gas-phase dissociation SnCl3(hfac) → SnCl3 + hfac, hfac: hexafluoroacetylacetonato by ωB97M-V//ωB97X-D3(BJ) (remark: not checked against measurements) -> bond dissociation energy D_0 3.03 eV
MoSi2 in I4/mmm, iron diffusing by the vacancy mechanism, on Mo's site, paired with a vacancy of Mo by RPBE on r2SCAN geometries (remark: not checked against measurements; an upper bound; activation energies built on it missed their lab check) -> activation energy for migration within the (001) plane 5.75 eV, upper bound on the barrier to 3D long-range migration, Em 6.75 eV, energy of the highest solute–vacancy exchange transition state above the lowest-energy solute–vacancy pair 3.94 eV
amorphous In-Ga-Zn oxide (In:Ga:Zn = 1:4:1), Ga atom (with a share of the trapped electrons; neighbours O at 1.83, 1.90 and 1.91 Å; nearest metal In at 2.64 Å; 1.48 Å from the defect) at an O vacancy (charge 0; the missing O was bonded to 1 In, 1 Ga and 1 Zn; nearest metals Ga at 1.5 Å, In at 1.8 Å, Zn at 2.5 Å, Ga at 3.3 Å and Ga at 3.5 Å) by r2SCAN meta-GGA (remark: such values missed their lab check; a learned potential made the glass) -> quadrupole interaction constant C_Q of the ⁷¹Ga nucleus -16.1 MHz, asymmetry ηQ of the quadrupole coupling tensor 0.54
alpha-Ga2O3 in R-3c, interstitial F, charge -1, no free-carrier scattering, 1e20 defects/cm³ by r2SCAN + T-matrix and Boltzmann transport (remark: this method missed its lab check on dopants that give free carriers; the defect's scattering is probably a little low) -> average phonon-defect scattering rate at 1.5 THz due to force-constant changes only 0.63 ns⁻¹, average phonon-defect scattering rate at 2 THz due to force-constant changes only 1.9 ns⁻¹, average phonon-defect scattering rate at 3 THz due to force-constant changes only 11 ns⁻¹, average phonon-defect scattering rate at 4 THz due to force-constant changes only 50 ns⁻¹, average phonon-defect scattering rate at 6 THz due to force-constant changes only 65 ns⁻¹, average phonon-defect scattering rate at 8 THz due to force-constant changes only 96 ns⁻¹